Compound, Symmetry, Case, Theory, Remark, Result
HfNb₃CN₃, Pm3̄m, -, DFT (PBEsol), -, bulk modulus 318 GPa
Mg3ZnO4, R-3m, +0.8% uniaxial strain along [1-100], PET-MAD-S 1.6+D3(BJ) (machine-learned potential), -, mean lattice thermal conductivity at 300 K 12.89 W/(m K); lattice thermal conductivity across the c axis at 300 K 15.88 W/(m K); lattice thermal conductivity along the c axis at 300 K 6.907 W/(m K); mean lattice thermal conductivity at 300 K with a single isotope of each element 13.51 W/(m K)
Rh4As4Te3S, Cm, -, DFT (PBEsol), -, volume 19 Å³ per atom
Cs₃Ag₂AuCl₆, C2/m, -, rev-vdW-DF2, -, volume 49 Å³ per atom
Mg₂LiAg, Fm3̄m, -, DFT (PBEsol), -, volume 18 Å³ per atom
Sc4RuAg3, P4/mmm, -, DFT (PBEsol), without LO-TO splitting, highest zone-center phonon 293 cm⁻¹
CaLaYZn, I4/mmm, -, PET-OMat-S (machine-learned potential), -, volume 32 Å³ per atom
ScAg₂Ga₂, I4/mmm, -, DFT (PBEsol), -, formation energy -0.3 eV per atom
ZnPtAl5, P4/mmm, -, r²SCAN-L, -, formation energy -0.3 eV per atom
Sc₃Ru₂Al, P4/mmm, -, hybrid DFT (HSE06), -, elastic constant C33 179.2 GPa; elastic constant C44 66.97 GPa; Poisson's ratio (Hill average) 0.271; longitudinal speed of sound in a polycrystal 6.028 km/s; transverse speed of sound in a polycrystal 3.380 km/s; elastic Debye temperature 432.6 K
Pb₂SBr₂, R3̄m, -, DFT (LDA), -, formation energy -1.0 eV per atom
V₂In, I4/mmm, +1.5% [001] uniaxial strain, DFT (r2SCAN), doubtful, Drude plasma energy (along c) 2.036 eV
In3Al3P5Sb, P3m1, -, PET-MAD-S 1.6 (machine-learned potential), -, shear modulus (Hill average) 33.04 GPa; Young's modulus (Hill average) 85.10 GPa; elastic constant C11 112.9 GPa; elastic constant C12 45.53 GPa; elastic constant C13 37.22 GPa; elastic constant C33 136.6 GPa
Rb₃Al₂GaBi₃H₃, R3, +1% [11̄00] uniaxial strain, hybrid DFT (HSE06), -, volume 28 Å³ per atom
Mo₂Ag₂Cu, I4mm, -, DFT (r2SCAN), -, volume 15 Å³ per atom
Mn₄Al₄Si₃Ge, I4mm, -, hybrid DFT (HSE06), -, magnetic moment 1.1 μB per atom
Pb₃Sn₂SeTe₄, I4mm, -, DFT (r2SCAN), -, lowest optical phonon at the zone centre (negative if imaginary) -41.31 cm⁻¹
ZrPt2Cu, I4/mmm, -, hybrid DFT (HSE06), -, calculated band gap 0.0 eV
KIBr, C2/m, -, BLYP, doubtful, formation energy -1.2 eV per atom
ZnIn₂SnO₆, R3, -2.4% [0001] uniaxial strain, r²SCAN+rVV10, -, calculated band gap 1.9 eV
Nb₄InC₂O, P6̄m2, -, DFT (r2SCAN), -, phonon-limited resistivity at 300 K 46 μΩ cm
SrLaAg2Ge2, P-3m1, -, hybrid DFT (HSE06), -, formation energy -0.6 eV per atom
Rb2LuGaBr3Cl3, P1, -, PET-OMAD-S (machine-learned potential), -, volume 32 Å³ per atom
TaTi₃S₄Se₄, P3m1, -, rVV10, -, density 5.016 g/cm³; mean distance to the nearest neighbour 2.543 Å; lattice constant a 3.447 Å; lattice constant c 24.72 Å; mean distance from the Ti site to its 6 nearest neighbours 2.517 Å